Sc,P-codoped polar orthorhombic Hf0.5Zr0.5O2 (Pca2₁) with 6.25% Sc and 6.25% P on the cation sites, no applied stress, random alloy modelled by one Hf14Zr14Sc2P2O64 SQS, single-domain, axis convention: 1 the longest axis, 3 parallel to P on the fluorite-referenced branch by PBEsol (remark: not checked against measurements; uncertain, as one strain is very soft; linear only in small strains) -> piezoelectric constant d31 -0.9 pm/V, piezoelectric constant d32 -4.0 pm/V, piezoelectric constant d15 2.7 pm/V, piezoelectric constant d24 10.6 pm/V
Pca2_1 ZrO2:Mg with 3.12% Mg on the cation sublattice and 1.56% compensating plus 3.12% uncompensated V_O on the O sublattice, no applied stress, random alloy modelled by one Zr31MgO61 SQS, single-domain, axis convention: 1 the longest axis, 3 parallel to P on the fluorite-referenced branch by LDA (remark: not checked against measurements) -> piezoelectric constant d31 1.9 pm/V, piezoelectric constant d32 -2.5 pm/V, piezoelectric constant d15 0.9 pm/V, piezoelectric constant d24 13.7 pm/V